Computed values

* FeS (space group P4/nmm, #129): rVV10 lowest optical phonon at the zone centre (negative if imaginary) 242.9 cm⁻¹
* BaRu (space group P63/mmc, #194): r2SCAN density 6.655 g/cm³, mean distance to the nearest neighbour 2.841 Å, lattice constant c 4.690 Å, mean distance from the Ru site to its 2 nearest neighbours 2.345 Å
* MoPtNi2 (space group I4/mmm, #139): PBEsol (remark: without LO-TO splitting) highest zone-center phonon 244 cm-1
* corundum V2O3 (space group R-3c), -3% biaxial strain in the (10-10) plane, other dimensions held: r2SCAN (remark: doubtful; without LO-TO splitting) highest zone-center phonon 638 cm-1